Simulation summary

## gas-phase insertion TaH3Cp2 + SiHCl → TaH2(SiH2Cl)Cp2
ωB97X-D3(BJ) results
Hirshfeld atomic charge q(Ta) in the product: 0.24 e
Hirshfeld atomic charge q(Si) in the product: 0.14 e

## interstitial Pd in amorphous MoN, atom relaxed after insertion at the largest voids, unweighted mean over sites
DFT (r2SCAN) results
remark: a learned potential made the glass
electrons lost by Pd at its resting site (Bader analysis): 0.03 e
Pd Bader volume at the local minimum: 15.7 Å³
magnetic moment on Pd at its relaxed site: 0 μ_B
nearest-neighbor distance of Pd in the relaxed structure: 2.12 Å